- substrate-free brookite-type TiO<sub>2</sub> film ((001) orientation, 6 cation layers), indices based on a 9.2 × 5.4 × 5.1 Å unit cell, -2% in-plane biaxial strain, no adsorbates: LDA on r2SCAN+rVV10 geometries (remark: not checked against measurements; these methods wrongly put other TiO2 phases below rutile) energy relative to the bulk rutile (P42/mnm) phase without strain 304.5 meV per cation, energy of the equally strained crystal that it was cut from relative to the bulk rutile (P42/mnm) phase without strain -27.8 meV per cation